DFT results

- wurtzite AlN with Sb on 4.17% of the cation sites, stress-free, one quasi-random Al46Sb2N48 cell, single domain: r²SCAN (remark: the same calculation in r2SCAN+rVV10 missed its lab check) piezoelectric constant d33 3.7 pm/V, piezoelectric constant d31 -1.6 pm/V, piezoelectric constant d15 -1.6 pm/V, piezoelectric constant d33,f of a clamped film (along c) 2.80 pm/V
- InGaZnO4 in a low-density amorphous state at 4.75 g/cm³, In atom (bonded to 5 O; 3.90 Å from the defect) at interstitial H (charge +1; as a hydroxyl; nearest metals Zn at 2.4 Å, In at 2.5 Å, Zn at 2.6 Å, Ga at 3.3 Å and Ga at 3.7 Å): LAK on r2SCAN geometries (remark: such values missed their lab check, which had only other elements; a learned potential made the glass) quadrupole coupling C_Q of ¹¹⁵In 377 MHz
- diamond cubic Si, indium substitutional complexed with oxygen in an interstitial position (In_Si–O_i), charge 0, spin 1/2, about Cs symmetry, nucleus: Si with 4 Si at 2.35 to 2.36 Å, 7.47 Å from the atom with the most spin: r2SCAN on HSE06 geometries (remark: the isotropic part lacks core polarization) isotropic ²⁹Si hyperfine coupling a -25.2 MHz, axial ²⁹Si hyperfine coupling b (A∥ = a + 2b) -3.58 MHz
- aqueous conversion of [MoO2(HPO4)(H2PO4)(OH)(H2O)]²⁻ (distorted octahedral, singlet, ligand bound by 2 phosphoryl O, protonated at phosphoryl O ×3) to [MoO2(HPO4)(H2PO4)(OH)]²⁻ (square pyramidal, singlet, ligand bound by 2 phosphoryl O, protonated at phosphoryl O ×3), balanced by liquid water; ligand, in any protonation state: phosphate: r2SCAN-D4/SMD//B3LYP-D4 with no outer waters (remark: not checked against measurements) standard Gibbs energy change at 25 °C 3.7 kJ/mol